Formula; Space group; Case; Theory; Remark; Reciprocal of the direction-averaged inverse hole effective mass [m₀]
SnGeO₄; #30; under biaxial strain of +1.5% in the (001) plane; rev-vdW-DF2; doubtful; 1.916
YCu₂InO₄; #12; -; DFT (PBEsol); doubtful; 2.653
KCaZrTaO₆; #216; -; AM05; doubtful; 1.376
In₂SeS; #164; under biaxial strain of +1% in the (0001) plane; GLLB-SC; -; 0.243
ZrSnSi₂O₈; #6; -; DFT (PBEsol); doubtful; 3.446
W₄S₅Se₃; #8; -; GFN1-xTB (tight binding); -; 1.276
Ta₂O₅; #59; uniaxial strain ε = +1.5% along [001]; DFT (PBEsol); doubtful; 2.308
Mg2LaTaO6; R-3; +1% biaxial strain in the (0001) plane; DFT (PBEsol); doubtful; 1.422
spinel MnGa₂O₄; -; -; DFT (PBE); doubtful; 3.678
GeSi₄; #12; uniaxial strain ε = +2% along [010]; DFT-LDA; -; 0.207
PbSc₂ZrO₆; #155; external pressure of 4 GPa; DFT (PBEsol); -; 2.564
In₂GaAlP₄; #156; -; DFT (PBE); -; 0.228